Computed values

V2TeSe3 (space group P-3m1)
functional: DFT (LDA)
remark: doubtful: it includes the strain energy of another functional's geometry
mixing energy relative to VTe2 and VSe2 in the P-3m1 structure: -0.822 meV/atom